When the H–Pd pair (neutral atoms, isolated) (most stable electronic state found, E = 0 for the dissociated atoms) is calculated with scalar-relativistic r²SCAN (remark: not checked against measurements), the interaction energy ΔE_int at 1.2 Å is -1.267 eV and the interaction energy ΔE_int at 1.3 Å is -2.166 eV.